Simulation summary

1. Tl2MnSnCl6 in R-3: HSE12 (remark: not the ground state) maximum local spin moment 4.620 Bohr magnetons
2. Cu<sub>2</sub>MnRb<sub>2</sub>Te<sub>4</sub>, (110)-oriented slab, about 8 Å thick (on the ordered crystal's own axes), with S for the outermost Te: r²SCAN maximum local spin moment 3.545 Bohr magnetons
3. alpha-W<sub>2</sub>La<sub>2</sub>O<sub>9</sub>, hafnium incorporated on the lanthanum sublattice (Hf<sub>La</sub>) (site 2 of 2), 1 in 4: GGA-PBEsol (remark: doubtful: the result may have an error that comes from the set-up or the analysis) maximum local spin moment 0.145 Bohr magnetons
4. VTiO<sub>4</sub>(010) slab in Imm2, 3.8 Å film: SOGGA (remark: doubtful) maximum local spin moment 0.564 Bohr magnetons
5. NiLaO<sub>6</sub>I(11-20) slab in P312, 10.4 Å film: DFT-LDA maximum local spin moment 0.729 Bohr magnetons
6. PbHgEu(10-10) slab in P6<sub>3</sub>mc, 12.9 Å film: r²SCAN maximum local spin moment 6.584 Bohr magnetons
7. MnAgO<sub>2</sub>(100) slab in C2/m, 10.7 Å film: HSE (remark: not the ground state) maximum local spin moment 3.516 Bohr magnetons
8. Al<sub>3</sub>BN<sub>2</sub>P<sub>2</sub> in P-4m2, neutral nitrogen vacancy (V<sub>N</sub>), 64-atom cell: r2SCAN+D3(BJ) (remark: doubtful: the result may have an error that comes from the set-up or the analysis) maximum local spin moment 0.067 Bohr magnetons
9. Cu<sub>2</sub>Ge<sub>3</sub>O<sub>8</sub> in C2/m: r²SCAN (remark: not the ground state) maximum local spin moment 0.706 Bohr magnetons
10. HfMnF<sub>6</sub> in Fm-3m: r2SCAN+rVV10 maximum local spin moment 4.442 Bohr magnetons
11. tetragonal PbTiO3 in P4mm, V substituting for Ti, 8.33% V: HSE (remark: doubtful: differences from other cells or methods may come from unequal k-meshes, smearings or other settings) maximum local spin moment 0.772 Bohr magnetons
12. CrSrLiF<sub>6</sub> in P312, neutral strontium interstitial (Sr<sub>i</sub>), 27-atom cell: r²SCAN (remark: doubtful: two programs disagree under PBEsol) maximum local spin moment 3.740 Bohr magnetons
13. ZnCd<sub>3</sub>SeTe<sub>3</sub> in Pmm2, gallium incorporated on the cadmium sublattice (Ga<sub>Cd</sub>) (next to 1 Se and 3 Te), 1 in 12: CAM-B3LYP maximum local spin moment 0.141 Bohr magnetons
14. Sc2VAlO6 in R3: TASK maximum local spin moment 1.928 Bohr magnetons
15. VNbI<sub>6</sub> in P-31m: N12 (remark: doubtful: the moment doesn't fit the electron count, so bands are partly filled on this k-mesh) maximum local spin moment 2.143 Bohr magnetons
16. 6H-Ru<sub>2</sub>CaBa<sub>3</sub>O<sub>9</sub>: r²SCAN (remark: not the ground state) maximum local spin moment 1.308 Bohr magnetons
17. zincblende magnesium telluride, sodium incorporated on the magnesium sublattice (Na<sub>Mg</sub>), 1 in 16: SCAN+rVV10 maximum local spin moment 0.089 Bohr magnetons
18. AlGa<sub>2</sub>PAs<sub>2</sub> in P3m1, neutral gallium vacancy (V<sub>Ga</sub>) (site 1 of 4), 48-atom cell: PBEsol+SOC maximum local spin moment 0.209 Bohr magnetons, magnitude of the largest atomic orbital magnetic moment 0.003 Bohr magnetons
19. calcite-type FeBO3 in R-3c: N12 maximum local spin moment 3.635 Bohr magnetons; vs observed: ordered moment = 4.7 μB (for Fe, 77 K)
20. AlFeLi<sub>2</sub>O<sub>4</sub> in Pmn2<sub>1</sub>: DFT-LDA maximum local spin moment 3.532 Bohr magnetons
21. CrCsSe<sub>2</sub> in R-3m: GGA-PBEsol maximum local spin moment 3.003 Bohr magnetons
22. MoLa<sub>6</sub>O<sub>12</sub> in R-3, phosphorus incorporated on the oxygen sublattice (P<sub>O</sub>) (next to 4 La), 1 in 24: GGA-PBEsol (remark: doubtful: two programs disagree under PBEsol) maximum local spin moment 0.532 Bohr magnetons
23. rock-salt erbium monosulfide: HSE (remark: not the ground state) maximum local spin moment 2.611 Bohr magnetons
24. V<sub>2</sub>Y<sub>2</sub>O<sub>7</sub> in C2/m: PBEsol+SOC maximum local spin moment 0.945 Bohr magnetons, magnitude of the largest atomic orbital magnetic moment 0.025 Bohr magnetons